crystal; space group; case; functional; remark; result
gaseous Al(iPr)Cl; -; name: chloro(isopropyl)aluminium; ωB97M-V//ωB97X-D3(BJ); -; "change in the cation's energy on relaxing from the neutral's geometry -0.77 eV; change in the anion's energy on relaxing from the neutral's geometry -0.36 eV"
dissociative electron attachment to gas-phase TeBr(NH2) yielding Br⁻ and Te(NH2); -; -; PBE0-D3(BJ)//ωB97X-D3(BJ); not checked against measurements; thermochemical threshold energy at 0 K -0.93 eV
(3 NH2 + 1 NH3) per 4 top Al atoms on AlN(0001); -; "reaction N-H* + Ru(tmm)(CO)3 → N-Ru(CO)3(tmm·H)* (with one of the surface's NH2 pulled off it and onto the Ru in the product's settled form, so that the unit has no bond to the surface; Ru(tmm)(CO)3 = tricarbonyl(trimethylenemethane)ruthenium), slab cell with a surface area of 1.00 nm²"; optB88-vdW//r2SCAN+rVV10; "not checked against measurements; a product has no bond to the surface, and might desorb; other bonds change too; the polar slab has an unscreened field"; reaction energy (from the separated reactants to the adsorbed products, with the surface annealed) 1.16 eV
reaction 6 Al(C2H5)3(g) + 1/2 [ScCl3]2(g) → Al3Sc(s) + 3 Al(C2H5)2Cl(g) + 12 C2H4(g) + 6 H2(g); -; -; ωB97M-V with measured sublimation enthalpies and rev-vdW-DF2's formation energy of the solid; this method missed its lab check; reaction enthalpy at 298 K 9.62 eV
Si–N bond scission by aqueous HF/HCl in the SiN_x model cluster Si(NH2)2F-NHSiH3; -; with 3 extra water molecules treated explicitly, 1 mol L⁻¹ preassembled etchant, via an associative pathway; PBE0-D3(BJ)/SMD//B3LYP-D4; "this method missed its lab check; the change with temperature is unreliable; probably overstates the barrier, as another protonated group would leave first; ωB97M-V's Si-N barriers are far below those from measured etch rates"; log10 of the Eyring rate per bond in s⁻¹ (80 °C, 1 mol/L of preassociated etchant) 8.1
excess Cu atom in non-crystalline Y2Si2O7; -; q = 0 e, averaged over the simulation cells; HSE06 on r2SCAN geometries; "not checked against measurements; a learned potential made the glass; charge or spin leaves the guest in some cells; a saddle is unconfirmed"; barrier to migrate 10 Å from its lowest site 1.45 eV
N dangling bond bonded to two Si, close to the interface of Si3N4 on (001) Si; -; in the amorphous Si3N4, 0.1 Å away from interface 2; TASK; "one site in one model; one charge is only metastable; the glass itself may hold the carrier; the same calculation in HSE06 missed its lab check"; transition level above valence band of Si (0/-1) -0.08 eV
m-HfO2(-111) fluorinated to 18.3 F atoms/nm²; -; one impact of a neutral 25 eV H atom, incident along the normal, on a line that passes 1.14 Å from F 1.0 Å above the top and 1.30 Å from Hf 0.5 Å below the top, slab at 0 K; r2SCAN molecular dynamics; "the slab is thin for this impact; one trajectory, not a mean"; "kinetic energy of the atoms that stay (at the run's end, after 105 fs) 1.33 eV; gain in potential energy (at the run's end, after 105 fs) 1.43 eV; energy carried off by the damping that stands for the surrounding solid (at the run's end, after 105 fs) 1.43 eV"
deposition of solid Mo from MoF5 vapor and 5/4 equiv of gaseous SiH4 with 5/4 SiF4 and 5/2 H2 as gaseous byproducts; -; -; ωB97M-V with measured sublimation enthalpies; this method missed its lab check; reaction enthalpy at 298 K -7.35 eV
dissociative attachment process e + P(O)H2 → O + PH2⁻ in the gas phase; -; -; PBE0-D3(BJ)//ωB97X-D3(BJ); not checked against measurements; thermochemical threshold energy at 0 K 3.45 eV
NaAuGe; Imm2; r2SCAN structure, axes a < b < c; r2SCAN with spin–orbit coupling; -; mean Fermi velocity 8.23 ×10⁵ m/s
one Au atom on free-standing monolayer 1H-MoS2 with two S vacancies, one in each face and as close as they can be; -; -; rev-vdW-DF2 on r2SCAN+rVV10 geometries; not checked against measurements; barrier to pass through the sheet from where it lands 3.37 eV
gaseous WH2Cl; -; name: chlorodihydridotungsten; ωB97X-D3(BJ); -; "harmonic wavenumber (mode 1 of 6 in ascending order) 286 cm-1; harmonic wavenumber (mode 2 of 6 in ascending order) 403 cm-1; harmonic wavenumber (mode 3 of 6 in ascending order) 403 cm-1; harmonic wavenumber (mode 4 of 6 in ascending order) 657 cm-1; harmonic wavenumber (mode 5 of 6 in ascending order) 1982 cm-1; harmonic wavenumber (mode 6 of 6 in ascending order) 2000 cm-1"
Si DB with Si_2O backbonding near the interface of HfO2/SiO2/Si(001); -; 0.5 Å into the Si from interface 4, the lower (001) face of Si against SiO2, total charge 0, reaction: Si-H + NH3 → Si-NH2 + H2; HISS; "one path at one site in one model; the products have a lower arrangement; not checked against measurements"; energy of the final state relative to the neutral passivated site alone and NH3 in the gas 0.27 eV
gaseous PMe2(NEt2)⁺; -; doublet, cation of: (diethylamino)dimethylphosphine; ωB97X-D3(BJ); -; "Hirshfeld charge on the P atom 0.39 e; Hirshfeld charge on each methyl ligand 0.13 e; Hirshfeld charge on the diethylamido ligand 0.34 e; Hirshfeld spin population on the P atom 0.49; Hirshfeld spin population on each methyl ligand 0.07; Hirshfeld spin population on the diethylamido ligand 0.36"
Si substituting for Al at the coincidence interface of NiAl(110) with two sheets of graphene; -; substituting on the most compressed Al site, one solute atom per 1.04 nm², matched at 9:20 surface cells, rotated by 30°, graphene strained by 0.8% and -1.2%; r2SCAN+rVV10; "not checked against measurements; an idealized interface, with no sites tried inside the graphene"; segregation energy from a substitutional site in bulk NiAl (negative if bound) -0.21 eV
clean Si(111)-2×2 with adatoms; -; band of the Si-H stretch of SiH bonded to three Si (one mode per cell) at the reacting site after the step GeH4(g) → GeH3* + H* (at an adatom and the nearest rest atom (bare Si and bare Si)), A_cell = 1.5 nm²; r2SCAN+rVV10; the product may have lower forms; "mean length of the stretching bonds 1.494 Å; Cartesian force constant between the bond's two atoms (along the bond) 15.9 eV/Å²"
*CH3I → *CH3 + *I on C54-TiSi2(111) (Si-terminated); -; -; RPBE//rev-vdW-DF2; not checked against measurements; reaction energy (each species adsorbed separately) -1.10 eV
one Co atom on a substrate-free 1H-MoTe2 single layer with an isolated Te vacancy in the upper atomic plane of Te; -; landing site when arriving from above; r2SCAN+rVV10; this method missed its lab check; height above the sheet's mid-plane 1.23 Å
amorphous InGaZnO4 (cooled at 270 K/ps); -; O atom (bonded to 2 In and 2 Zn at 1.98 to 2.26 Å), defect-free, quenched sample 2; r2SCAN with semicore states; "such values missed their lab check; a learned potential made the glass"; quadrupole coupling C_Q of ¹⁷O 3.43 MHz
Σ83 (735)[11-2] symmetric tilt grain boundary in fluorite NiSi2; -; -; RPBE; not checked against measurements; work of separation 1.32 J/m²
reaction Mo((CH3)3CN)2(N(CH3)2)(NH2)* + H* → Mo((CH3)3CN)2(NH2)* + HN(CH3)2* on Mo/N-terminated β-Mo2N(001); -; -; harmonic transition-state theory on r2SCAN+rVV10//rev-vdW-DF2; "the same calculation in rev-vdW-DF2 missed its lab check on barriers; the program warned about an electronic state; the saddle is only one stage's, and another may be higher; DFT didn't follow the whole path"; "log10 of the forward rate constant in s⁻¹ (200 °C, per site at unit coverages) -6.4; log10 of the forward rate constant in s⁻¹ (300 °C, per site at unit coverages) -3.0; log10 of the forward rate constant in s⁻¹ (400 °C, per site at unit coverages) -0.6; log10 of the backward rate constant in s⁻¹ (300 °C, per site at unit coverages) 4.4"
electron-impact polar dissociation of BeBr gas to Br⁻ + Be⁺; -; -; PBE0-D3(BJ)//ωB97X-D3(BJ); not checked against measurements; thermochemical threshold energy at 0 K 9.14 eV
gas-phase dissociative electron attachment e⁻ + SnMe3(OPh) → SnMe3⁻ + OPh; -; -; r2SCAN-D4//ωB97X-D3(BJ); not checked against measurements; thermochemical threshold energy at 0 K 1.24 eV